Computed values

Compound & Space group & Case & Method & Remark & Result \\
\hline
w-AlN & - & Al-site Mg paired with an Al monovacancy, at the lowest point of the migration energy curve & HSE06 hybrid DFT & the pair may not be bound; a rival form or path lies close; not checked against measurements & lowest principal value of the force dipole tensor at defect charge q = -4, Fermi level at the top of the valence band (positive when it dilates the crystal) -10.7 eV; elastic dipole P$_{mid}$ (intermediate eigenvalue, positive for outward expansion of the crystal), charge -4, E$_{F}$ = VBM 35.3 eV; highest elastic dipole principal value for the defect with charge -4, Fermi level at the top of the valence band (expansion positive) 36.1 eV \\
monoclinic ZrO2 & P21/c & interstitial As, in the lowest form on its migration path & HSE06 hybrid DFT & not checked against measurements & lowest principal value of the force dipole tensor at defect charge q = -1, Fermi level at the top of the valence band (positive when it dilates the crystal) 5.3 eV; elastic dipole P$_{mid}$ (intermediate eigenvalue, positive for outward expansion of the crystal), charge -1, E$_{F}$ = VBM 16.6 eV; highest elastic dipole principal value for the defect with charge -1, Fermi level at the top of the valence band (expansion positive) 29.1 eV \\
wurtzite GaN & P63mc & P on N's site next to a vacancy of N, in its lowest form at each charge & r2SCAN meta-GGA & not checked against measurements & lowest eigenvalue of the elastic dipole tensor in charge state 0 (positive for lattice expansion) 9.7 eV; intermediate principal elastic dipole component, charge 0 (sign convention: positive = expansive) 11.0 eV; maximum eigenvalue of the elastic dipole tensor P$_{ij}$ for q = 0 (positive = expansive) 22.8 eV \\
zinc-blende SiGe & F-43m & Si-site Cd, chemically ordered alloy, most stable configuration at every charge state & r2SCAN meta-GGA & not checked against measurements & lowest principal value of the force dipole tensor at defect charge q = -1, Fermi level at the top of the valence band (positive when it dilates the crystal) 0.9 eV; elastic dipole P$_{mid}$ (intermediate eigenvalue, positive for outward expansion of the crystal), charge -1, E$_{F}$ = VBM 8.4 eV; highest elastic dipole principal value for the defect with charge -1, Fermi level at the top of the valence band (expansion positive) 8.4 eV \\
HfZrO$_{4}$ & Pc & O-site N paired with Hf-site Si, chemically ordered alloy, most stable configuration at every charge state & HSE06 hybrid DFT & not checked against measurements & lowest principal value of the force dipole tensor at defect charge q = -1, Fermi level at the top of the valence band (positive when it dilates the crystal) 8.2 eV; elastic dipole P$_{mid}$ (intermediate eigenvalue, positive for outward expansion of the crystal), charge -1, E$_{F}$ = VBM 9.8 eV; highest elastic dipole principal value for the defect with charge -1, Fermi level at the top of the valence band (expansion positive) 14.7 eV \\
alpha-Al$_{2}$O$_{3}$ & - & Al-site Sn, energetically preferred configuration in each charge state & r2SCAN meta-GGA & not checked against measurements & lowest principal value of the force dipole tensor at defect charge q = +1, Fermi level at the top of the valence band (positive when it dilates the crystal) 12.7 eV; elastic dipole P$_{mid}$ (intermediate eigenvalue, positive for outward expansion of the crystal), charge +1, E$_{F}$ = VBM 12.7 eV; highest elastic dipole principal value for the defect with charge +1, Fermi level at the top of the valence band (expansion positive) 18.7 eV \\
c-BN & - & N-on-B antisite defect, energetically preferred configuration in each charge state & r2SCAN meta-GGA & not checked against measurements & lowest eigenvalue of the elastic dipole tensor in charge state 0 (positive for lattice expansion) -5.2 eV; intermediate principal elastic dipole component, charge 0 (sign convention: positive = expansive) -5.2 eV; maximum eigenvalue of the elastic dipole tensor P$_{ij}$ for q = 0 (positive = expansive) 24.8 eV \\
beta-Si$_{3}$N$_{4}$ & - & Si-site Bi, energetically preferred configuration in each charge state & DD-r2SCAN & not checked against measurements & lowest principal value of the force dipole tensor at defect charge q = +1, Fermi level at the top of the valence band (positive when it dilates the crystal) 20.4 eV; elastic dipole P$_{mid}$ (intermediate eigenvalue, positive for outward expansion of the crystal), charge +1, E$_{F}$ = VBM 22.8 eV; highest elastic dipole principal value for the defect with charge +1, Fermi level at the top of the valence band (expansion positive) 23.0 eV \\